Calculations on a 2D form of Mo₂S₂SeTe (+1.6% equibiaxial in-plane strain) with HSE12s yield a share of 589 nm light that the free film absorbs of 5.884 % and a share of 193 nm light that the free film absorbs of 14.40 %.
With GW (G0W0@r2SCAN), we obtain for a 2D form of Pb₂SeTe a share of 589 nm light that the free film absorbs of 7.133 % and a share of 193 nm light that the free film absorbs of 5.763 %.